DFT results

Crystal; Symmetry; Method; Remark; Formation energy [eV/atom]; observed
Zr5TiSn2; I4/mmm; HSE06; -; -0.35; -
Ba2LaZrO6; C2/m; PBEsol; -; -3.01; -
PbZn3S2Se2; Cmm2; r2SCAN+D3(BJ); doubtful: it includes the strain energy of another functional's geometry; -0.72; -
PbCdSn2S4; C2/m; LDA; -; -0.53; -
TiZr2; I4/mmm; r2SCAN+SOC; -; 0.08; -
PbSn3S4; Cmmm; SOGGA11; -; -0.37; -
In7AlN4P4; P3m1; r2SCAN+rVV10; doubtful: it includes the strain energy of another functional's geometry; -0.12; -
In5P4Sb; Cm; r2SCAN+D3(BJ); -; -0.31; -
W2OF8; C2/m; TM; doubtful: it includes the strain energy of another functional's geometry; -2.37; -
In4Al3P6As; R3m; r2SCAN+D3(BJ)-ATM; -; -0.48; -
Al2SeSBr2; P-1; rVV10; doubtful: it relaxed to a cell whose proportions differ from the given one's by over 8%; -1.20; -
CdMgSSe; P-4m2; r2SCAN; -; -1.17; -
Cd2MgS2Te; Imm2; HSE06; -; -0.91; -
VWRhAg; Pmmm; PBEsol; -; 0.18; -
Pd3Ge2; P-3m1; HSE06; -; -0.47; -
ScCo2Al; Fm-3m; PET-OMat-S (machine-learned potential); -; -0.50; -
HfZrSc2Ga4Sb4; I4mm; r2SCAN; -; -0.49; -
ZrSnO4; I41md; HSE06; -; -2.58; -
Nb4C3; R3m; PET-OMat-S (machine-learned potential); -; -0.51; -
Ag3VTe4; P-43m; AM05; -; -0.14; -
NaICl2; C2/c; r2SCAN; -; -1.18; -
Rb2YScS4; P-3m1; PBEsol; -; -1.85; -
Y3FeSb; Pm-3m; r2SCAN; -; -0.18; -
Ta2WMo; P4mm; HSE06; -; -0.12; -
BaSrGe4As4; P2/m; r2SCAN+rVV10+SOC; -; -0.47; -
Li5TaO5; C2/m; vdW-DF-cx; -; -2.48; -
SrBiAsO6; P312; r2SCAN; -; -1.69; -
HfSnPt2Se8; P2/m; LDA; -; -0.58; -
Hf2Ta2CN3; Cmmm; LDA; doubtful: it includes the strain energy of another functional's geometry; -1.50; -
wurtzite beryllium sulfide; P6_3mc; RPA@r2SCAN; -; -1.39; BeS (F-43m): formation enthalpy = -233.9 kJ/mol (298 K)
ScNb2Zn6; P6/mmm; HSE06; doubtful: it includes the strain energy of another functional's geometry; -0.14; -
ZrPt3S3Se5; Pm; r2SCAN+rVV10; doubtful: it includes the strain energy of another functional's geometry; -0.73; -